DFT results

Pd2Sn4Sb (R-3m)
functional: DFT-r2SCAN
reflectance (450 nm): 71 %
reflectance (550 nm): 75 %
reflectance (633 nm): 73 %
reflectance (650 nm): 73 %